Formula & Symmetry & Theory & Result \\
\hline
LaPd$_2$Zn$_2$ & C2/m & r2SCAN & imaginary part of the dielectric constant due to interband transitions at 3 eV 9.9; imaginary part of the dielectric constant due to interband transitions at 5 eV 5.9 \\
CuGaScTi & F$\bar{4}$3m & r2SCAN & imaginary part of the dielectric constant due to interband transitions at 3 eV 12; imaginary part of the dielectric constant due to interband transitions at 5 eV 8.4 \\
CsCl-type TmCd & Pm-3m & r2SCAN & imaginary part of the dielectric constant due to interband transitions at 3 eV 11; imaginary part of the dielectric constant due to interband transitions at 5 eV 4.2 \\
CrMn$_4$V$_5$ & P4/mmm & r2SCAN & imaginary part of the dielectric constant due to interband transitions at 0.5 eV 53; imaginary part of the dielectric constant due to interband transitions at 0.75 eV 47; imaginary part of the dielectric constant due to interband transitions at 1 eV 31; imaginary part of the dielectric constant due to interband transitions at 1.25 eV 25; imaginary part of the dielectric constant due to interband transitions at 1.5 eV 21; imaginary part of the dielectric constant due to interband transitions at 2 eV 18 \\
Mg$_8$NiPt$_2$ & C2/m & r2SCAN & imaginary part of the dielectric constant due to interband transitions at 3 eV 6.3; imaginary part of the dielectric constant due to interband transitions at 5 eV 3.2 \\
CN$_3$O$_2$Y$_6$ & C2/m & r2SCAN & imaginary part of the dielectric constant due to interband transitions at 3 eV 2.7; imaginary part of the dielectric constant due to interband transitions at 5 eV 3.9 \\
Au$_6$SrZn & P4/mmm & r2SCAN & imaginary part of the dielectric constant due to interband transitions at 0.5 eV 62; imaginary part of the dielectric constant due to interband transitions at 0.75 eV 56; imaginary part of the dielectric constant due to interband transitions at 1 eV 45; imaginary part of the dielectric constant due to interband transitions at 1.25 eV 29; imaginary part of the dielectric constant due to interband transitions at 1.5 eV 19; imaginary part of the dielectric constant due to interband transitions at 2 eV 9.2 \\
Pt2CuGa3 & R-3c & r2SCAN & imaginary part of the dielectric constant due to interband transitions at 0.5 eV 87; imaginary part of the dielectric constant due to interband transitions at 0.75 eV 33; imaginary part of the dielectric constant due to interband transitions at 1 eV 21; imaginary part of the dielectric constant due to interband transitions at 1.25 eV 23; imaginary part of the dielectric constant due to interband transitions at 1.5 eV 20; imaginary part of the dielectric constant due to interband transitions at 2 eV 13 \\
Cu$_3$Ga$_4$GeLa$_2$ & P$\bar{4}$m2 & r2SCAN & imaginary part of the dielectric constant due to interband transitions at 3 eV 13; imaginary part of the dielectric constant due to interband transitions at 5 eV 8.8 \\
Y3Rh3In2Sn & Amm2 & r2SCAN & imaginary part of the dielectric constant due to interband transitions at 3 eV 13; imaginary part of the dielectric constant due to interband transitions at 5 eV 7.8 \\
OZr$_3$ & R$\bar{3}$c & r2SCAN & imaginary part of the dielectric constant due to interband transitions at 3 eV 17; imaginary part of the dielectric constant due to interband transitions at 5 eV 8.2 \\
AsSn$_3$Te$_4$Y$_8$ & R$\bar{3}$m & r²SCAN+rVV10 & imaginary part of the dielectric constant due to interband transitions at 0.5 eV 2.6; imaginary part of the dielectric constant due to interband transitions at 0.75 eV 5.8; imaginary part of the dielectric constant due to interband transitions at 1 eV 8.1; imaginary part of the dielectric constant due to interband transitions at 1.25 eV 12; imaginary part of the dielectric constant due to interband transitions at 1.5 eV 12; imaginary part of the dielectric constant due to interband transitions at 2 eV 11 \\
Fe$_5$Pt & P4/mmm & r2SCAN & imaginary part of the dielectric constant due to interband transitions at 3 eV 14; imaginary part of the dielectric constant due to interband transitions at 5 eV 6.2 \\
Al$_2$Cu$_2$GaSr & Cmcm & r2SCAN & imaginary part of the dielectric constant due to interband transitions at 3 eV 18; imaginary part of the dielectric constant due to interband transitions at 5 eV 5.3 \\
HfCu2Au & Pmmn & r2SCAN & imaginary part of the dielectric constant due to interband transitions at 0.5 eV 26; imaginary part of the dielectric constant due to interband transitions at 0.75 eV 30; imaginary part of the dielectric constant due to interband transitions at 1 eV 27; imaginary part of the dielectric constant due to interband transitions at 1.25 eV 21; imaginary part of the dielectric constant due to interband transitions at 1.5 eV 18; imaginary part of the dielectric constant due to interband transitions at 2 eV 16 \\
Au$_2$BaCaSn$_2$ & P$\bar{3}$m1 & r2SCAN & imaginary part of the dielectric constant due to interband transitions at 3 eV 11; imaginary part of the dielectric constant due to interband transitions at 5 eV 5.8 \\